Crystal, Symmetry, Case, Method, Remark, Result
hexagonal LaCo₂, "P6/mmm, hexagonal", -, OFR2, -, density of electronic states g(E) within roughly 0.2 eV on either side of the Fermi level 0.855 states/eV per atom; mean magnitude of the group velocity on the Fermi surface 2.319 10⁵ m/s; spin polarisation in the vicinity of the Fermi level -35.30 %; max. atomic spin moment ms 0.833 μ_B
hexagonal TaAl, "P6₃/mmc, hexagonal", -, TM, -, density of electronic states g(E) within roughly 0.2 eV on either side of the Fermi level 0.461 states/eV per atom; mean magnitude of the group velocity on the Fermi surface 5.975 10⁵ m/s
triclinic Cu₂ZnGeTeSe₃, "P1, triclinic", -, PET-MAD-S 1.6 (machine-learned potential), -, cell volume per atom 23.1 Å³/atom
MnCr2O8, P-3, "sheet, 1 layer", HSE06 hybrid DFT, -, max. atomic spin moment ms 2.674 μ_B
alpha-magnesium sesquicarbide, -, "(001) face, 7.4 Å film", DFT (PBEsol), -, electron affinity 2.65 eV
Ni6SiS2, I4mm, -, DFT-LDA, -, density of electronic states g(E) within roughly 0.4 eV on either side of the Fermi level 0.637 states/eV per atom
InGa3Al4Sb8, C2, -, PET-OMAD-S (machine-learned potential), -, cell volume per atom 29.6 Å³/atom
monoclinic V₁₀Mo, "C2/m, monoclinic", "(001) face, 11.2 Å film", r2SCAN+SOC, -, density of electronic states g(E) within roughly 0.2 eV on either side of the Fermi level 1.430 states/eV per atom
orthorhombic TaVWSi₆, "Fmm2, orthorhombic", "(110) face, 7.9 Å film", rMS-RPBEl, -, density of electronic states g(E) within roughly 0.2 eV on either side of the Fermi level 0.463 states/eV per atom
rhombohedral TiIr₂RhAl₄, "R3̄m, rhombohedral", -, r2SCAN meta-GGA, not the ground state, density of electronic states g(E) within roughly 0.4 eV on either side of the Fermi level 0.449 states/eV per atom; spin polarisation in the vicinity of the Fermi level 58.30 %; max. atomic spin moment ms 1.179 μ_B
PdCo3SiGe3, Cm, "(010) surface, 3.6 Å film", WC, -, density of electronic states g(E) within roughly 0.2 eV on either side of the Fermi level 0.614 states/eV per atom
PbSi2C3, P3m1, "neutral C vacancy (site 3 of 6), 36-atom cell", r2SCAN meta-GGA, -, largest displacement of a host atom 0.167 Å
orthorhombic MgPb₂Sn₂Se₅, "Imm2, orthorhombic", "neutral Sn vacancy (VSn) (site 2 of 2), 30-atom cell, from the pure elements", PET-MAD-S 1.6 (machine-learned potential), -, E_f 0.61 eV
monoclinic HZn₂BO₄, "P2₁, monoclinic", "Cu-on-Zn substitution (CuZn) (site 2 of 2), 1 in 8", r2SCAN+rVV10, doubtful: it relaxed to a cell whose proportions differ from the given one's by over 8%, energy of substitution 2.36 eV
tetragonal BaMg₂AuAg, "I4mm, tetragonal", "(100) face, 4.5 Å film", DFT (PBEsol), -, surface formation energy 0.74 J/m2
tetragonal Ti₂MnIr₂NiAl₂, "P4̄m2, tetragonal", "Pt-on-Ir substitution (PtIr) (site 1 of 2), 1 in 8", DFT (PBEsol), -, density of electronic states g(E) within roughly 0.4 eV on either side of the Fermi level 0.445 states/eV per atom
hexagonal Hf₁₀In₃Sb₃, "P6̄2m, hexagonal", "neutral interstitial O (Oᵢ), 32-atom cell", N12, -, density of electronic states g(E) within roughly 0.4 eV on either side of the Fermi level 0.620 states/eV per atom
tetragonal tricalcium aluminate (Ca₃Al₂O₆), "I4/mmm, tetragonal", "(101) face, 10.8 Å film", r2SCAN+D4, -, computed VBM–CBM gap 3.33 eV
rhombohedral YRh₂PdGa₄, "R3̄m, rhombohedral", "neutral Ga vacancy (VGa) (10-fold site), 32-atom cell, from the pure elements", r2SCAN+D3(BJ), doubtful, E_f 1.47 eV
tetragonal Ba₃Tb₂O₅Cl₂, "I4/mmm, tetragonal", "Br-on-Cl substitution (BrCl), 1 in 4", DFT (PBEsol), -, total spin moment ms of the cell 24 μ_B; max. atomic spin moment ms 5.770 μ_B
In2GaAlAs4, P3m1, "Cd substituting for In (site 1 of 2), 1 in 8", DFT (PBEsol), -, energy of substitution 0.62 eV
monoclinic InAl₂As₃, "Cc, monoclinic", "(010) face, 18.5 Å film", r2SCAN meta-GGA, -, ionisation energy 5.43 eV
tetragonal Sn₄SbAs₂, "I4̄2m, tetragonal", -, DFT (PBEsol), -, lowest Γ-point phonon frequency excluding acoustic modes (imaginary reported as negative) 38.95 cm⁻¹
orthorhombic ordered Hf₁.₅Ti₀.₅CrSi₂, "Amm2, orthorhombic", -, SevenNet-0 (machine-learned potential), -, bulk elastic modulus 164 GPa
benitoite-type BaSi₄O₉, -, "Cu-on-Si substitution (CuSi) (6-fold site), 1 in 8", r2SCAN+rVV10, -, total spin moment ms of the cell 1 μ_B; max. atomic spin moment ms 0.751 μ_B
orthorhombic scandium tantalate (ScTaO₄), "Pmn2₁, orthorhombic", -, DFT (PBEsol), without LO-TO splitting, highest-frequency Γ mode without LO–TO splitting 981 cm⁻¹
V4Mo, R-3m, "(0001) surface, 13.0 Å film", r2SCAN+SOC, -, WF 3.80 eV
trigonal ordered Mg₀.₅Cd₀.₅S₀.₇₅Te₀.₂₅, "P3m1, trigonal", -, PET-OMat-S (machine-learned potential), -, lowest Γ-point phonon frequency excluding acoustic modes (imaginary reported as negative) 34.91 cm⁻¹
tetragonal NbNi, "P4/mmm, tetragonal", "(101) face, 13.2 Å film", DFT-LDA, doubtful: it includes the strain energy of another functional's geometry, surface formation energy 2.56 J/m2
rhombohedral ordered Cd₀.₂Hg₀.₆Zn₀.₂Te, "R3m, rhombohedral", "(112̄0) face, 9.1 Å film", DFT-LDA, doubtful: it includes the strain energy of another functional's geometry, surface formation energy 0.27 J/m2
rhombohedral MgPt₃O₈, "R3̄m, rhombohedral", "neutral interstitial Cu (Cuᵢ), 48-atom cell", HSE06+D3(BJ), -, computed occupied-unoccupied gap 0.000 eV; total spin moment ms of the cell 1 μ_B; max. atomic spin moment ms 0.598 μ_B
Sc4CSe2S, Cmmm, -, DFT-LDA, -, density of electronic states g(E) within roughly 0.4 eV on either side of the Fermi level 0.348 states/eV per atom; mixing energy relative to Sc₄CSe₃ and Sc₄CS₃ in the Cmmm structure 71.40 meV atom⁻¹